1. Nb4C2SiGe [P-6m2, no. 187], C-site O, 1 in every 8 substituted: r²SCAN density of states within about 0.4 eV of the Fermi level 0.372 states/eV per atom
2. SnGe4 [I41/a], In substituting for Sn, 1 in 6: OFR2 density of states within about 0.4 eV of the Fermi level 0.157 states/eV per atom
3. 6H-barium ruthenate [P63/mmc, no. 194], Ba-site Rb (site 1 of 2), 1 in every 6 substituted: r²SCAN density of states within about 0.4 eV of the Fermi level 0.651 states/eV per atom
4. CrFe2PtPd2 [C2/m]: GGA-PBEsol density of states within about 0.4 eV of the Fermi level 1.158 states/eV per atom, spin polarisation near the Fermi level 12.64 %, largest spin moment on one atom 2.863 μB